DFT results

crystal  symmetry  functional  E<sub>f</sub> [eV atom⁻¹]
WSiC<sub>2</sub>  R3m, rhombohedral  r²SCAN  0.2